At the r2SCAN on r2SCAN+rVV10 geometries level, the reaction Al-O + HBr → Al-Br + H-O of one molecule with one Al-O bond in amorphous Al2SiO5 (at one 1.92 Å bond picked for a low transition state and for a low product, with the attacked Al bonded to 5 O, and the leaving O to 3 Al at angles of 124° and 127° to the bond) (remark: barely checked against measurements; a learned potential made the glass; probably about 0.2 eV too low, to judge by coupled cluster on molecules; the search is unsure in glasses with a metal) shows an E<sub>TS</sub> (vs. free gas + empty glass) of 0.17 eV and a transition-state energy above the molecule's lowest state beside the bond of 0.41 eV. At the r2SCAN on r2SCAN+rVV10 geometries level, the reaction B-N + CH3OH → B-OCH3 + H-N of one molecule with one B-N bond in amorphous SiBCN network in which 8% of the atoms are hydrogen (simulation cell Si<sub>28</sub>B<sub>24</sub>N<sub>54</sub>C<sub>8</sub>H<sub>10</sub>) (lowest identified by screening such bonds) (remark: barely checked against measurements; the glass is a bond-switching model; this glass's gap and easiest reactions may be those of defects; probably about 0.2 eV too low, to judge by coupled cluster on molecules; the molecule may have easier ways to react; the attacked bond doesn't fully break) shows an E<sub>TS</sub> (vs. free gas + empty glass) of -0.24 eV. At the HSE06-D3(BJ)//r2SCAN+rVV10 with a CCSD(T) cluster correction level, the etch step (*NH)2(*O)SiF + HF(g) + NH3(g) → (*NH)2SiF2 + *OH + NH3(g) (HF breaking the Si-O back bond, with NH3 as the proton's relay; NH in place of two of the site's O neighbours) on α-cristobalite SiO2(101) with 4.9 single silanols per nm² (1.63 nm² cell) (remark: r2SCAN+rVV10 missed its lab check on barriers; a higher saddle may lie on the way; the products lie above the transition state; the saddle covers only a later part of the step) shows an E<sub>TS</sub> (relative to separated reactants) of -0.18 eV. At the r2SCAN+rVV10 level, the reaction Ga-O + NH3 → Ga-NH2 + H-O of one molecule with one Ga-O bond in amorphous InGaZnO4 (at one 2 Å bond picked for a low transition state, with the attacked Ga bonded to 5 O, and the leaving O to 2 Ga and 2 In at angles of 93°, 100° and 121° to the bond) (remark: barely checked against measurements; a learned potential made the glass; other bonds change too; probably about 0.2 eV too low, to judge by coupled cluster on molecules; the search is unsure in glasses with a metal; the attacked bond doesn't fully break) shows an E<sub>TS</sub> (vs. free gas + empty glass) of 0.26 eV. At the rev-vdW-DF2 on r2SCAN+rVV10 geometries level, the reaction B-O + H2 → B-H + H-O of one molecule with one B-O bond in borosilicate glass with four B to 15 Si (modelled as Si30B8O72) (mean over 3 typical bonds) (remark: barely checked against measurements; the glass is a bond-switching model; probably about 0.2 eV too low, to judge by coupled cluster on molecules; at some sites the attacked bond doesn't fully break) shows an E<sub>TS</sub> (vs. free gas + empty glass) of 2.02 eV and a transition-state energy above the molecule's lowest state beside the bond of 1.92 eV. At the r2SCAN+rVV10 level, the reaction Si-O + NH3 → Si-NH2 + H-O of one molecule with one Si-O bond in amorphous CaMgSi2O6 (at one 1.62 Å bond picked for a low transition state, with the attacked Si bonded to 4 O, and the leaving O to 1 Si, 2 Mg and 1 Ca at angles of 77°, 96° and 147° to the bond) (remark: barely checked against measurements; a learned potential made the glass; other bonds change too; probably about 0.2 eV too low, to judge by coupled cluster on molecules; the search is unsure in glasses with a metal; the highest of 3 saddles; the attacked bond doesn't fully break) shows an E<sub>TS</sub> (vs. free gas + empty glass) of 1.06 eV. At the rev-vdW-DF2 on r2SCAN+rVV10 geometries level, the reaction Si-C + HBr → Si-Br + H-C of one molecule with one Si-C bond in amorphous organosilica (SiCOH) with a quarter of its siloxane linkages replaced by Si-CH<sub>2</sub>-Si (represented by Si<sub>32</sub>C<sub>16</sub>O<sub>48</sub>H<sub>32</sub>) (site-averaged over 3 representative bonds) (remark: barely checked against measurements; the glass is a bond-switching model; probably about 0.2 eV too low, to judge by coupled cluster on molecules) shows an E<sub>TS</sub> (vs. free gas + empty glass) of 1.51 eV and a transition-state energy above the molecule's lowest state beside the bond of 1.77 eV. At the PBE0-D3(BJ) on r2SCAN+rVV10 geometries level, the reaction S-S + H2O → S-OH + H-S of one molecule with one S-S bond in a-GeS<sub>2</sub> (one bond chosen as typical (2.05 Å), attacked S coordinated by 1 S and 1 Ge, leaving S by 1 S and 1 Ge, angle to the bond 101°) (remark: barely checked against measurements; a learned potential made the glass; probably about 0.2 eV too low, to judge by coupled cluster on molecules; the highest of 2 saddles) shows an E<sub>TS</sub> (vs. free gas + empty glass) of 2.82 eV and a transition-state energy above the molecule's lowest state beside the bond of 3.13 eV.